| crystal | case | theory | vertical rise Δz of H at 2.26 fs [angstrom] | vertical rise Δz of H at 5.28 fs [angstrom] | vertical rise Δz of H at 9.81 fs [angstrom] | vertical rise Δz of H at 16.26 fs [angstrom] | vertical rise Δz of H at 24.59 fs [angstrom] |
|---|---|---|---|---|---|---|---|
| Si0.5Ge0.5(100)-(2×1), with one H on each dimer atom, then modified (added HCl: 2.4 per nm²) | recoil ejection of H from the surface, kick along the outward normal to the H atom, which has 1 H-Ge bond to the surface and lies 1.84 Å below the highest atom, 1.22 nm² cell at 0 K, one trajectory after a recoil of 3.322 eV | r2SCAN molecular dynamics | 0.53 | 1.05 | 1.56 | 2.06 | 2.54 |